First-principles data

Calculations on the BN/WSi2N4 vdW heterojunction with r2SCAN+rVV10 yield a binding energy of 19.4 meV/Å², a spacing of 3.31 Å and an interface dipole of -0.0372 eV. Calculations on TmAu(111) [Pm-3m] deposited on SrS(100) [Fm-3m] with r2SCAN+rVV10 (remark: this method failed a lab check: work of separation) yield a work of separation of 1.10 J/m². With HSE06 + spin-orbit coupling, we obtain for GaAs/In0.125Al0.25Ga0.625As0.3125P0.6875 on GaAs(001) an electron barrier from the first layer into the second of 0.227 eV, a hole barrier from the first layer into the second of 0.372 eV, a theoretical first layer's gap of 1.30 eV and a theoretical second layer's gap of 1.90 eV. With r2SCAN+rVV10, we obtain for Ti(0001) on Sr-ended SrHfO3(010) (orthorhombic perovskite structure) (remark: this method failed a lab check: a work of adhesion's change between two substrates) a work of separation of 1.82 J/m², a work of adhesion (at most twice the metal's surface energy) of 1.82 J/m² and a contact angle of 104 degrees. Calculations on MgAl2O4(110) [Fd-3m] deposited on Sb2S3(100) [Pnma] with r2SCAN+rVV10 yield a work of separation of 0.661 J/m², a shortest distance across of 2.01 Å and an interface dipole of 0.288 eV. Calculations on a-DyTaO4/4H-SiC with dielectric-dependent PBE0 (remark: a learned potential made the glass; 4f levels left out) yield a theoretical insulator gap of 5.84 eV. Calculations on KSmS2(10-14) [R-3m] deposited on BaTiO3(210) [P4mm], lattice match 3 with r2SCAN+rVV10 yield a work of separation of 0.890 J/m², a shortest distance across of 2.30 Å and an interface dipole of 0.457 eV. With r2SCAN+rVV10 with HSE06 band edges, we obtain for a C(0001) [P63/mmc] contact to Ag2BaSnSe4(010) [I222] (remark: this method failed a lab check: a barrier's change between two metals on one substrate) an electron barrier of 0.129 eV and a hole barrier of 0.744 eV. Calculations on a Pd2Si contact on CdSe(0001) with r²SCAN yield an interface energy of 1.15 J/m². With r2SCAN+rVV10 with HSE06 band edges, we obtain for SrMg2Sb2(0001) [P-3m1] grown on MoSe2(0001) [P63/mmc], lattice match 2 a valence offset (film less substrate) of 1.17 eV and a conduction offset (film less substrate) of 1.06 eV. With r2SCAN+rVV10 with HSE06 band edges, we obtain for In2O3(110) (bixbyite structure) covered by Ir(111) an electron barrier of 0.178 eV. With r²SCAN, we obtain for NbTi2B4 in Imm2, no. 44 a shear modulus of 224 GPa and a Young's modulus of 519 GPa. Calculations on In0.8125Al0.1875As0.625Sb0.375/GaAs0.0625Sb0.9375 on InAs(110) with HSE06 + spin-orbit coupling yield an electron barrier from the first layer into the second of 0.446 eV, a hole barrier from the first layer into the second of -0.285 eV, a theoretical first layer's gap of 0.382 eV and a theoretical second layer's gap of 0.544 eV. Calculations on the a-SiO2–Zr3Ti interface with r2SCAN with HSE06 band edges (remark: a learned potential made the glass; doubtful) yield a hole barrier of 5.69 eV. With r2SCAN+rVV10, we obtain for the ZrNBr/SnS vdW heterojunction a binding energy of 14.6 meV/Å², a spacing of 3.51 Å and an interface dipole of -0.0944 eV. With r2SCAN+rVV10, we obtain for Ta3Al2C(110) [P4132] deposited on Ag(110) [Fm-3m] a work of separation of 2.87 J/m², a shortest distance across of 2.44 Å and a contact potential of -0.0972 eV.